| compound | case | method | remark | mole fraction (at the temperature where the vapor pressure is 1 Torr) |
|---|---|---|---|---|
| gaseous CuC10H21N2 in the saturated vapor over solid Cu2(C10H21N2)2 (C10H21N2 has SMILES CCC(C)N=C(C)[N-]C(C)CC) | molecular crystal, space group C2/c, 2 formula units per primitive cell, an ordered model of a disordered crystal | r2SCAN+rVV10//rev-vdW-DF2 | the same calculation in rev-vdW-DF2 missed its lab check on differences between like compounds; melting and decomposition are ignored; the crystal's structure is less sure, from a coarse mesh; a very soft mode may overstate the entropy and pressure | 5.9e-19 |
| gaseous InC7H17O2 in the saturated vapor over solid In2(mmp)2(Me)4 | molecular crystal, space group P21/c, 2 formula units per primitive cell | rev-vdW-DF2 | this method missed its lab check on differences between like compounds; melting and decomposition are ignored; this method overstates metal-organics' vapor pressures, on average over tenfold; this functional's sublimation energies depend on the pseudopotentials | 0.00012 |
| gaseous TiC10H24N2O4 in the saturated vapor over solid Ti2(dmae)4(C2H4O2)2 (C2H4O2 has SMILES [O-]CC[O-]) | molecular crystal, space group P-1, 1 formula unit per primitive cell | r2SCAN+rVV10//rev-vdW-DF2 | the same calculation in rev-vdW-DF2 missed its lab check on differences between like compounds; melting and decomposition are ignored | 0.98 |
| gaseous Mg2(C8H11N2)2(tBu)2 in the saturated vapor over solid Mg2(C8H11N2)2(tBu)2 (C8H11N2 has SMILES CC(C)N=Cc1ccc[n-]1) | molecular crystal, space group P-1, Z = 1 in the primitive cell | r2SCAN-D4//rev-vdW-DF2 | the same calculation in rev-vdW-DF2 missed its lab check on differences between like compounds; melting and decomposition are ignored; this method overstates metal-organics' vapor pressures, on average over tenfold | 0.71 |